At the RPBE//rev-vdW-DF2 level, the reaction Ru(PhEt)(chd)* + O* → Ru(chd)* + cyclo[C(CH2CH3)CH(O)CHCHCHCH]* on Ru(10-15) precovered with 5.9 O per nm² (1.69 nm² cell, PhEt: ethylbenzene, chd: 1,3-cyclohexadiene) (remark: the layer rearranges into a higher form than its reference, and a lower one may exist; the search may have missed a lower arrangement of the layer; the clean surface's value is doubtful; the barrier may be too low, as DFT didn't follow the whole path; the clean surface was searched harder than the layer; only an estimate, as no saddle converged; the clean surface's cell may differ in width) shows an energy of the transition state less that on the clean surface, both relative to the gas of 2.31 eV.
According to r²SCAN+rVV10//rev-vdW-DF2, hfac* + N₂H₄* → Hhfac* + NH₂NH* on Rh(100) (Hhfac: hexafluoroacetylacetone (enol), hfac: hexafluoroacetylacetonate) (remark: not checked against measurements) has a reaction energy (each species adsorbed separately) of -0.44 eV.